First-principles data

a parallel bilayer of GaS on H-MoTe2 in AbA CaaC stacking (sites lettered from the bottom, anions in capitals, strained to a common lattice) was studied in DFT (LDA) (remark: not checked against measurements), where its valence band maximum relative to the vacuum above equals -5.135 eV and its conduction band minimum relative to the vacuum above equals -4.006 eV.
Within rev-vdW-DF2 with spin-orbit coupling, a bilayer of α-In2Se3-type In2S3 (fourfold side down) in AbBcA BcCaB stacking (sites lettered from the bottom, anions in capitals) (remark: not checked against measurements; rough, as the gap is nearly or fully closed; a layer's own planes slip at some shifts, so it may keep its form only by symmetry) is found to have a valence band maximum relative to the vacuum above (at 0.29 of the way from Γ to M) of -7.186 eV, a share of the valence band maximum on layer 1 from the bottom of 0.00 %, a share of the valence band maximum on layer 2 from the bottom of 100 %, a conduction band minimum relative to the vacuum above (at Γ) of -7.181 eV, a share of the conduction band minimum on layer 1 from the bottom of 90 % and a share of the conduction band minimum on layer 2 from the bottom of 10 %.